Computed values

1. MnFe2Ni9 (P-3m1), +1.5% uniaxial strain along [11-20]: PET-OMat-S (machine-learned potential) energy relative to the unstrained cell 1.803 meV/atom, uniaxial stress, positive in tension 3.386 GPa
2. GeO2 (Cc), -1.5% biaxial strain in the (001) plane: GGA-PBE energy relative to the unstrained cell 1.873 meV/atom, mean in-plane stress, positive in tension -0.950 GPa
3. antiperovskite ZnCNi3, +3% biaxial strain in the (001) plane: MACE-MPA-0 (machine-learned potential) energy relative to the unstrained cell 19.39 meV/atom, mean in-plane stress, positive in tension 9.198 GPa
4. Mg3Cd3SeTe5 (P3m1), +3.6% biaxial strain in the (10-10) plane, other dimensions held: PET-MAD-S 1.6 (machine-learned potential) energy relative to the unstrained cell 21.93 meV/atom, mean in-plane stress, positive in tension 2.719 GPa
5. Ga5AlN6 (Cm), +1.6% biaxial strain in the (001) plane: GGA-PBEsol energy relative to the unstrained cell 6.071 meV/atom, mean in-plane stress, positive in tension 5.433 GPa
6. SnGeO4 (Cmmm), +3% uniaxial strain along [001]: GGA-PBE energy relative to the unstrained cell 8.627 meV/atom, uniaxial stress, positive in tension 8.190 GPa
7. rock-salt MgS, +3% biaxial strain in the (001) plane, other dimensions held: MACE-MPA-0 (machine-learned potential) energy relative to the unstrained cell 15.79 meV/atom, mean in-plane stress, positive in tension 4.398 GPa
8. SnSi5 (P21/m), +2% biaxial strain in the (001) plane: GFN1-xTB (tight binding) energy relative to the unstrained cell 8.520 meV/atom, mean in-plane stress, positive in tension 2.866 GPa
9. SnGe (F-43m), +1.5% biaxial strain in the (001) plane: PET-OMAD-S (machine-learned potential) energy relative to the unstrained cell 2.630 meV/atom, mean in-plane stress, positive in tension 0.973 GPa
10. Ba2MnVSb4 (I-4m2), +1.5% biaxial strain in the (001) plane: MACE-MPA-0 (machine-learned potential) (remark: not the ground state) energy relative to the unstrained cell 2.514 meV/atom, mean in-plane stress, positive in tension 0.858 GPa
11. YSc2InN4 (I4/mmm), -2.4% uniaxial strain along [110], other dimensions held: GGA-PBE energy relative to the unstrained cell 8.334 meV/atom, uniaxial stress, positive in tension -8.647 GPa
12. Co3Cu (I4/mmm), +0.8% biaxial strain in the (110) plane: MEAM (force field) energy relative to the unstrained cell 1.463 meV/atom, mean in-plane stress, positive in tension 2.548 GPa
13. L12 AgPt3, -4.5% uniaxial strain along [001], other dimensions held: PET-OMat-S (machine-learned potential) energy relative to the unstrained cell 25.67 meV/atom, uniaxial stress, positive in tension -12.19 GPa
14. InGaS3 (R3c), +4.5% shear strain between [11-20] and [1-100]: SevenNet-0 (machine-learned potential) energy relative to the unstrained cell -0.636 meV/atom, shear stress 0.085 GPa
15. CuAu-type GaInAs2, -0.5% biaxial strain in the (001) plane: r²SCAN energy relative to the unstrained cell 0.443 meV/atom, mean in-plane stress, positive in tension -0.494 GPa
16. NbWMo (Fmm2), +3.6% biaxial strain in the (001) plane, other dimensions held: PET-OMat-S (machine-learned potential) energy relative to the unstrained cell 64.52 meV/atom, mean in-plane stress, positive in tension 15.93 GPa
17. pyrochlore-type La2Zr2O7, +1.5% uniaxial strain along [001]: GGA-PBE energy relative to the unstrained cell 2.060 meV/atom, uniaxial stress, positive in tension 3.087 GPa
18. Fe3AlO6 (R3), +0.8% uniaxial strain along [0001]: rigid-ion Morse (force field) energy relative to the unstrained cell 0.543 meV/atom, uniaxial stress, positive in tension 2.360 GPa
19. YAlO3 (R-3c), +1% biaxial strain in the (0001) plane: PET-MAD-S 1.6 (machine-learned potential) energy relative to the unstrained cell 3.178 meV/atom, mean in-plane stress, positive in tension 4.950 GPa
20. alpha-SnSe, -1.6% biaxial strain in the (100) plane: LDA energy relative to the unstrained cell 4.055 meV/atom, mean in-plane stress, positive in tension -1.637 GPa
21. TiN, -3% uniaxial strain along [001]: PET-OMAD-S (machine-learned potential) energy relative to the unstrained cell 16.05 meV/atom, uniaxial stress, positive in tension -19.39 GPa
22. Ga4Se3S (P3m1), -1% biaxial strain in the (0001) plane: SevenNet-0+D3(BJ) (machine-learned potential) energy relative to the unstrained cell 1.471 meV/atom, mean in-plane stress, positive in tension -1.017 GPa
23. Ge3Si3N8 (P-6), +1.2% biaxial strain in the (0001) plane: PET-OMat-S (machine-learned potential) energy relative to the unstrained cell 4.557 meV/atom, mean in-plane stress, positive in tension 5.209 GPa
24. Ba5P4 (Pnma), +1.6% uniaxial strain along [001], other dimensions held: CHGNet 0.3.0+D3(BJ) (machine-learned potential) (remark: doubtful) energy relative to the unstrained cell 0.898 meV/atom, uniaxial stress, positive in tension 0.547 GPa
25. In2BAlN4 (I-4), +1% biaxial strain in the (001) plane: PBE+D4 energy relative to the unstrained cell 1.636 meV/atom, mean in-plane stress, positive in tension 2.311 GPa
26. GeSi3 (P3m1), -1.6% uniaxial strain along [0001]: Tersoff (force field) energy relative to the unstrained cell 2.767 meV/atom, uniaxial stress, positive in tension -2.682 GPa
27. Hf3ZrS7Se (Cm), +2.4% uniaxial strain along [010], other dimensions held: PET-OMat-S+D3(BJ) (machine-learned potential) energy relative to the unstrained cell 5.241 meV/atom, uniaxial stress, positive in tension 3.120 GPa
28. Cs2AgBiBr6 (P4/mmm), +4.5% uniaxial strain along [100], other dimensions held: GGA-PBEsol energy relative to the unstrained cell 9.593 meV/atom, uniaxial stress, positive in tension 1.863 GPa
29. RbAu (Pm-3m), -4.5% biaxial strain in the (001) plane, other dimensions held: GGA-PBE energy relative to the unstrained cell 15.25 meV/atom, mean in-plane stress, positive in tension -1.569 GPa
30. TlGaTe2, 2D slab, +1.5% uniaxial strain in its plane, at right angles to a shortest lattice vector: GGA-PBEsol energy relative to the unstrained cell 1.076 meV/atom, uniaxial stress, positive in tension 0.651 N/m
31. wurtzite InSb (P63mc), +1.6% uniaxial strain along [1-100]: GGA-PBE energy relative to the unstrained cell 1.367 meV/atom, uniaxial stress, positive in tension 0.815 GPa
32. alpha-Si3N4 (P31c), -1.5% uniaxial strain along [0001], other dimensions held: PET-MAD-S 1.6 (machine-learned potential) energy relative to the unstrained cell 3.383 meV/atom, uniaxial stress, positive in tension -6.978 GPa